Computed values

crystal & system & functional & av. Cr–Cl bond distance [Å] & ⟨r(Cr–OOH)⟩ [Å] & average Cr–OH₂ bond length [Å] & hydrogen-bond number NHB (donor: solute, acceptor: outer waters) & number of hydrogen bonds accepted from outer-sphere water molecules \\
\hline
[CrCl2(OH)2(H2O)2]⁻(aq) & octahedrally coordinated, quartet spin state & B3LYP-D4/C-PCM with 12 explicit outer waters & 2.396 & 1.941 & 2.081 & 4 & 6 \\